Simulation summary

According to DFT (r2SCAN), a TaTi4N4(100) slab [I4/m] (13.3 Å film) has an electron work function of 2.9 eV.

According to DFT (r2SCAN), the (11-20) surface of Hf3ZrN3 [R3m] (8.0 Å film) has a mean nearest-neighbour distance of 2.135 Å, a separation of the film's two opposite outermost atomic planes of 6.418 Å and a minimum distance between any two atoms of 2.021 Å.

At the HSE12 level, the V_{Sn}^{×} defect (next to 6 Te) in Sn2AsTe [P-3m1] (36-atom cell) shows a density of electronic states g(E) within roughly 0.4 eV on either side of the Fermi level of 0.370 states/eV per atom.

According to hybrid DFT (HSE06), Al3Co2 [I4/mmm] has a density of electronic states g(E) within roughly 0.2 eV on either side of the Fermi level of 0.210 states/eV per atom, a near-EF spin polarization of 36.04 % and a largest atomic spin magnetic moment of 0.988 μB.

According to rVV10, the Zn_{Al} defect in AlIr3V2 [P4/mmm] (1 in 4) (remark: doubtful: it includes the strain energy of another functional's geometry) has an energy of substitution of 1.3 eV.

At the PBEsol+SOC level, the (100) surface of Fe3RhPd2 [Cmmm] (3.8 Å film) shows an electron work function of 4.8 eV.

At the DFT (r2SCAN) level, Cd3Zn2SSe4 [R3m] shows an atomic volume of 26 Å³/atom.

According to r²SCAN+SOC, the (110) surface of Mg3PdZn [C2/m] (8.7 Å film) has a computed Eg of 0.0 eV.

According to r²SCAN+rVV10, the Br_{I} defect (site 1 of 2) in Tl2ScKI6 [R3] (1 in 18) has an energy of substitution of -0.6 eV.

At the BEEF-vdW level, the W_{V} defect in Rh6VZr [P4/mmm] (1 in 4) shows a density of electronic states g(E) within roughly 0.4 eV on either side of the Fermi level of 0.756 states/eV per atom.

At the DFT (r2SCAN) level, Pb3Zr2SnO9 [Cm] shows a D_calc of 8.180 g/cm³, a mean nearest-neighbour distance of 2.116 Å, an a of 10.27 Å, a unit-cell edge length b of 5.860 Å, a cell parameter along the c axis of 7.196 Å and an angle β between the conventional lattice vectors a and c of 90.60 °.

At the DFT (r2SCAN) level, Zn4AgAu2 [R-3m] shows an atomic volume of 17 Å³/atom.

At the DFT (PBEsol) level, CuAg2SiS4 [I-4] (remark: doubtful: the average over energy may be far from the value at the Fermi level itself, and can even change the other way) shows a density of electronic states g(E) within roughly 0.4 eV on either side of the Fermi level of 0.541 states/eV per atom.

At the hybrid DFT (HSE06) level, a Ca2PF(010) slab [Pmmn] (10.6 Å film) shows an electron affinity (EA) of 1.9 eV.

According to DFT (r2SCAN), In3AlSbAs3 [Amm2] (remark: doubtful: the gap is so narrow that the bands may be inverted) has a directionally averaged hole effective mass (harmonic mean) of 0.077 m0.

According to DFT (PBEsol), CuCdSr4P2As2 [Cm] has an atomic volume of 26 Å³/atom.